Within DD-PBE0 on HSE06 geometries, a Pd-for-Ga substitution (Pd<sub>Ga</sub>) in cubic GaAs (charge 0, spin 3/2, about Td symmetry, nucleus: Ga with 4 As at 2.45 Å, 6.94 Å from the atom with the most spin, mean of 12 alike) (remark: the ground state is unsure; the isotropic part lacks core polarization) is found to have an A<sub>iso</sub>(⁶⁹Ga) of -2.44 MHz and a ⁶⁹Ga anisotropic hyperfine parameter b (A∥ = a + 2b) of -0.07 MHz.

Within HSE06, the vacancy-In pair (V<sub>Ga</sub>–In<sub>Ga</sub>) in wurtzite GaN (charge -1, spin 1, about Cs symmetry, nucleus: Ga with 4 N at 1.92 to 1.95 Å, 1.92 Å from the atom with the most spin, mean of 2 alike) (remark: the isotropic part lacks core polarization) is found to have an A<sub>iso</sub>(⁶⁹Ga) of -51.2 MHz and a ⁶⁹Ga anisotropic hyperfine parameter b (A∥ = a + 2b) of 0.52 MHz.

Within r2SCAN on HSE06 geometries, the Ti-Ge pair (Ti<sub>Ga</sub>–Ge<sub>Ga</sub>) in monoclinic Ga<sub>2</sub>O<sub>3</sub> (charge +1, spin 1/2, on the Ga site with 4 O at a mean 1.84 Å and the Ga site with 6 O at a mean 2.00 Å, about C1 symmetry, nucleus: Ga with 4 O at 1.83 to 1.87 Å, 3.45 Å from the atom with the most spin) (remark: rough, as it's sensitive to the k-mesh; the isotropic part lacks core polarization; in a test radical the isotropic part was over 25% off the all-electron value) is found to have an A<sub>iso</sub>(⁶⁹Ga) of 18.4 MHz and a ⁶⁹Ga anisotropic hyperfine parameter b (A∥ = a + 2b) of 0.73 MHz.

Within PBEsol on HSE06 geometries, the vacancy-Si pair (V<sub>Ga</sub>–Si<sub>Ga</sub>) in cubic GaP (charge +1, spin 3/2, about Cs symmetry, nucleus: Ga with 4 P at 2.34 to 2.39 Å, 5.98 Å from the atom with the most spin, mean of 2 alike) (remark: the ground state is unsure; not a gapped ground state in this method; the isotropic part lacks core polarization) is found to have an A<sub>iso</sub>(⁶⁹Ga) of -10.3 MHz and a ⁶⁹Ga anisotropic hyperfine parameter b (A∥ = a + 2b) of 1.32 MHz.